First-principles data

According to r2SCAN+D4, ThTe₂Br₂ in C2/m, #12 has a formation energy of -1.4 eV/atom.
According to DFT-HSE06, Sr₂Hg₂PbBi in P3m1, #156 has a formation energy of -0.6 eV/atom.
At the r2SCAN+rVV10 level, HgBrCl in Cmc2₁, #36 shows a formation energy of -0.7 eV/atom.
At the r2SCAN+D4 level, Sb₂TeSe₂ in R3̄m, #166 shows a formation energy of -0.2 eV/atom.